{"formula": "wurtzite GaN", "sg": "P6_3mc, No. 186", "case": "vacancy–magnesium complex (VN–MgGa), charge +1, spin 1/2, about Cs symmetry, nucleus: Ga with 4 N at 1.93 to 1.98 Å, 3.06 Å from the atom with the most spin, mean of 2 alike, the higher in isotropic coupling's size of 2 such", "xc": "HSE06", "remark": "this charge is never the stable one; rough, as it's sensitive to the k-mesh; the isotropic part lacks core polarization", "principal ⁶⁹Ga hyperfine value (smallest in size) [MHz]": 23.0, "principal ⁶⁹Ga hyperfine value (middle in size) [MHz]": 23.3, "principal ⁶⁹Ga hyperfine value (largest in size) [MHz]": 28.1}